DFT results

According to r2SCAN, TiZrO4 (space group C2/m) (-3% uniaxial strain along [001]) has a median energy of the optical transitions of 7.382 eV, an energy relative to the unstrained cell of 6.922 meV/atom and a uniaxial stress, positive in tension of -5.242 GPa.

According to TM, Al2B6N5P3 (space group P3m1, no. 156) (under uniaxial strain of +2% in the [1-100] direction, other dimensions fixed) has a median energy of the optical transitions of 7.037 eV.

According to r2SCAN+D3(BJ), silicon disulfide (SiS2) (space group P63/mmc, no. 194) has a median energy of the optical transitions of 6.243 eV and an energy relative to the I4/mcm structure of 583.1 meV/atom.

According to PBEsol, Ba2GeS3 (space group C2/c, no. 15) has a median energy of the optical transitions of 4.473 eV.

At the LDA level, germanium monosulfide (GeS) (space group P4/nmm, no. 129) shows a median energy of the optical transitions of 2.106 eV.

According to r2SCAN, Na4AlGaF10 (space group C2/m) has a median energy of the optical transitions of 16.44 eV.

According to LAK, PbN3Br (space group P21/m, no. 11) (constrained to the PbN3Cl lattice) has a median energy of the optical transitions of 5.830 eV.

According to revTPSS, BeCaO2 (space group I-42d, no. 122) has a median energy of the optical transitions of 9.335 eV.